With HSE06, we obtain for LuCu6N8 [Fm-3m] a magnetization M of 0.20 μB per atom.
Calculations on TaCo5Zn4 [P4/mmm, tetragonal] (cell parameters taken from TaPd5Zn4) with r2SCAN+rVV10 yield a magnetization M of 0.69 μB per atom.
Calculations on Mo5CrN6 [C2/m, monoclinic] with PBEsol+SOC yield a magnetization M of 0.26 μB per atom.
With PBEsol, we obtain for Co2PdPtNi8 [C2/m, monoclinic] a magnetization M of 0.78 μB per atom.
Calculations on LiY2RuO6 [C2/m, monoclinic] (under 10 GPa pressure) with PBEsol yield a magnetization M of 0.30 μB per atom.
Calculations on Mn2Ag3 [I4/mmm, tetragonal] with r²SCAN (remark: not the ground state) yield a magnetization M of 1.73 μB per atom.
Calculations on MnNi5Zn6 [Immm, orthorhombic] with BLYP yield a magnetization M of 0.27 μB per atom.
Calculations on ZrV3S5Te3 [P3m1, trigonal] (cell parameters taken from ZrMo3S5Te3) with r2SCAN+D3(BJ) yield a magnetization M of 0.31 μB per atom.
Calculations on La2Ni3MnSi4 [P-4m2] (on the lattice of La2Ni3MnGe4) with AM05 yield a magnetization M of 0.27 μB per atom.
Calculations on K2MnGeF6 [R-3] (spins parallel) with PBEsol yield a magnetization M of 0.50 μB per atom.
Calculations on RhCo6Pt [P-6m2, hexagonal] with LAK yield a magnetization M of 1.57 μB per atom.
With SCAN, we obtain for HfPdCoGa [F-43m] a magnetization M of 0.46 μB per atom.
With LDA, we obtain for MoReSe4 [P-6m2, hexagonal] a magnetization M of 0.00 μB per atom.
With vdW-DF2, we obtain for BaMn2Ge2 [I4/mmm, tetragonal] (in the ferromagnetic phase) a magnetization M of 0.91 μB per atom.
With PBEsol+SOC, we obtain for PdCo2PtIn2 [P3m1, trigonal] (remark: doubtful: the cells may differ in a second way, such as a distortion that only some of them made, so their differences needn't come from the stated change) a magnetization M of 0.44 μB per atom.
Calculations on CaInVF6 [P312, trigonal] (-1% uniaxial strain parallel to [0001]) with BLYP yield a magnetization M of 0.22 μB per atom.
Calculations on FeSnPb [Ima2, orthorhombic] with r²SCAN yield a magnetization M of 0.72 μB per atom.
With rSCAN, we obtain for Co4PdPt3 [P-6m2] a magnetization M of 1.16 μB per atom.
With r²SCAN, we obtain for Fe4Sb5O13 [P-1, triclinic] (cell parameters taken from Fe4As5O13) a magnetization M of 0.86 μB per atom.
Calculations on Re2Pt2Se5Te3 [P3m1, trigonal] with HSE06 yield a magnetization M of 0.41 μB per atom.
Calculations on Mn3WO6 [R-3, rhombohedral] (-1% uniaxial strain parallel to [11-20]) with HSE06 (remark: not the ground state) yield a magnetization M of 1.50 μB per atom.
With PBEsol, we obtain for InRuO3 [Pnma, orthorhombic] (cell parameters taken from YRuO3) a magnetization M of 0.20 μB per atom.
With HSE12s, we obtain for VHfS4 [I-4, tetragonal] (opposite spins on successive (101) layers) a magnetization M of 0.00 μB per atom.
With HSE06, we obtain for Y2Co5P2 [P4/mmm, tetragonal] ((001)-plane biaxial strain: +1.5%) a magnetization M of 0.64 μB per atom.